compound & space group & theory & result \\
\hline
Zn2MnTe3 & Cc & r²SCAN+rVV10 & nearest neighbours (Zn–Te) 2.64 Å; nearest neighbours (Mn–Te) 2.70 Å \\
K2PoCl8 & C2/m & r²SCAN+rVV10 & nearest neighbours (Cl–Cl) 2.06 Å; nearest neighbours (Po–Cl) 2.61 Å; nearest neighbours (K–Cl) 3.05 Å \\
InCrO4Cl & C2/m & r2SCAN meta-GGA & nearest neighbours (Cr–O) 1.63 Å; nearest neighbours (In–O) 2.13 Å; nearest neighbours (In–Cl) 2.51 Å \\
C12H18BaN8O10 & C2 & r²SCAN+rVV10 & nearest neighbours (Ba–O) 2.75 Å \\
Mg2IrIn & P4/mmm & r2SCAN meta-GGA & nearest neighbours (Mg–Ir) 2.67 Å; nearest neighbours (Mg–In) 3.13 Å \\
Li2RaP2 & I4/mmm & r2SCAN meta-GGA & nearest neighbours (P–P) 2.31 Å; nearest neighbours (Li–P) 2.66 Å; nearest neighbours (Li–Ra) 3.39 Å \\
BaGdSi4N7 & P6_3mc & r2SCAN meta-GGA & nearest neighbours (Si–N) 1.70 Å; nearest neighbours (Gd–N) 2.35 Å; nearest neighbours (Ba–N) 3.00 Å \\
Ni6SnSb & Pmm2 & r2SCAN meta-GGA & nearest neighbours (Ni–Ni) 2.53 Å; nearest neighbours (Ni–Sb) 2.58 Å; nearest neighbours (Ni–Sn) 2.59 Å \\
GdNi4Si & Cmmm & r2SCAN meta-GGA & nearest neighbours (Ni–Si) 2.35 Å; nearest neighbours (Gd–Ni) 2.78 Å \\
Sc2NiAu & Fm-3m & r2SCAN meta-GGA & nearest neighbours (Sc–Au) 2.84 Å; nearest neighbours (Sc–Ni) 2.84 Å \\
TiAgZn4 & P6/mmm & r2SCAN meta-GGA & nearest neighbours (Zn–Zn) 2.45 Å; nearest neighbours (Ti–Zn) 2.82 Å; nearest neighbours (Ag–Zn) 2.89 Å \\
SrPtAl6 & P4/mmm & r2SCAN meta-GGA & nearest neighbours (Pt–Al) 2.57 Å; nearest neighbours (Al–Al) 2.59 Å; nearest neighbours (Sr–Al) 3.32 Å \\
Pr5Ru19P12 & P-62m & r2SCAN meta-GGA & nearest neighbours (Ru–P) 2.25 Å; nearest neighbours (Pr–P) 3.01 Å; nearest neighbours (Pr–Ru) 3.07 Å \\
HfTaSn & P4/nmm & r2SCAN meta-GGA & nearest neighbours (Ta–Ta) 2.82 Å; nearest neighbours (Ta–Sn) 2.89 Å; nearest neighbours (Hf–Sn) 2.91 Å \\
K4ZnPu3O12 & Im-3m & r²SCAN+U & nearest neighbours (Pu–O) 1.96 Å; nearest neighbours (Zn–O) 2.22 Å; nearest neighbours (K–O) 2.96 Å \\
O-form P2O5 & - & r2SCAN meta-GGA & nearest neighbours (P–O) 1.45 Å \\
YHfCo2 & P4/mmm & r2SCAN meta-GGA & nearest neighbours (Hf–Co) 2.72 Å; nearest neighbours (Y–Co) 2.95 Å \\
CdZnO2 & P3m1 & r2SCAN meta-GGA & nearest neighbours (Zn–O) 1.88 Å; nearest neighbours (Cd–O) 2.17 Å \\
Rb2KAsO4 & I-42m & r2SCAN meta-GGA & nearest neighbours (As–O) 1.70 Å; nearest neighbours (Rb–O) 2.75 Å; nearest neighbours (K–O) 2.86 Å \\
ZrNb2Al5 & I4/mmm & r2SCAN meta-GGA & nearest neighbours (Nb–Al) 2.82 Å; nearest neighbours (Zr–Al) 2.85 Å \\
SrNi2Si2N & I4/mmm & r2SCAN meta-GGA & nearest neighbours (Si–N) 1.73 Å; nearest neighbours (Ni–Si) 2.27 Å; nearest neighbours (Sr–N) 2.71 Å \\
ThGa & Pnma & r2SCAN meta-GGA & nearest neighbours (Ga–Ga) 2.63 Å; nearest neighbours (Th–Ga) 3.13 Å \\
Gd3SnO & Pm-3m & r2SCAN meta-GGA & nearest neighbours (Gd–O) 2.42 Å; nearest neighbours (Gd–Sn) 3.42 Å \\
Cs3ReH8 & I-42m & r2SCAN meta-GGA & nearest neighbours (Re–H) 1.70 Å; nearest neighbours (Cs–H) 2.94 Å \\